Calculated properties

HSE06 hybrid DFT predicts that hexagonal TiAgAl (space group P6_3/mmc) has a density of states within about 0.2 eV of the Fermi level of 0.674 states/eV per atom, a shear modulus (Hill average) of 63.58 GPa, a Young's modulus (Hill average) of 162.0 GPa, an elastic constant C11 of 232.2 GPa, an elastic constant C12 of 81.51 GPa and an elastic constant C13 of 64.68 GPa.

HSE06 hybrid DFT gives monoclinic WGeSi (space group C2/c) a density of states within about 0.2 eV of the Fermi level of 0.278 states/eV per atom.

GFN1-xTB (tight binding) predicts that 1T-NbSe2 (space group P-3m1) (+1.5% [1-100] uniaxial strain) has a density of states within about 0.2 eV of the Fermi level of 1.228 states/eV per atom and a mean Fermi velocity of 1.991 10⁵ m/s.

HSE06 hybrid DFT predicts that tetragonal TiRuPdGa (space group I-4m2) has a density of states within about 0.2 eV of the Fermi level of 0.234 states/eV per atom, a mean Fermi velocity of 7.208 10⁵ m/s, a shear modulus (Hill average) of 91.98 GPa, a Young's modulus (Hill average) of 240.6 GPa, an elastic constant C11 of 298.8 GPa and an elastic constant C12 of 154.2 GPa.